Q: What does PBEsol give for orthorhombic Au2BaSe4Si in #23?
A: The formation energy is -0.7 eV per atom.

Task: estimate the r²SCAN result for tetragonal CrMo2N2Si in #99.
Answer: lattice constant a 2.871 Å, lattice constant c 7.951 Å, density 7.600 g/cm³ and mean distance to the nearest neighbour 2.137 Å

Task: estimate the r2SCAN+rVV10 result for tetragonal O4TiW in #109 ((001) biaxial strain, ε = +1.6%) (remark: doubtful: the average over energy may be far from the value at the Fermi level itself, and can even change the other way).
Answer: density of states within about 0.4 eV of the Fermi level 0.489 states/eV per atom

Task: estimate the HSE06 result for stannite CdCu2SnTe4.
Answer: calculated smallest direct gap 0.673 eV